First-principles data

Crystal	Space group	Theory	Electronic density of states near the Fermi level (within about 0.2 eV) [states/eV per atom]
Sn6CO	P312, No. 149	PBE	0.498